Q: What does r2SCAN meta-GGA give for a Ga atom (with a share of the trapped electrons; neighbours O at 1.90, 1.90 and 1.91 Å; nearest metal Zn at 2.49 Å; 1.42 Å from the defect) at an O vacancy (charge 0; the missing O was bonded to 2 Ga and 2 Zn; nearest metals Ga at 1.4 Å, Zn at 1.6 Å, Zn at 2.3 Å, Ga at 2.4 Å and Zn at 3.5 Å) in amorphous InGaZnO4 (remark: not checked against measurements; a learned potential made the glass; with the core hole its sign may differ)?
A: The Ga 1s binding energy shift in the initial-state approximation, relative to the Ga mean in the pristine film is 0.08 eV and the initial-state contribution to the Ga 1s binding energy shift, referenced to the same atom with no defect present is -0.06 eV.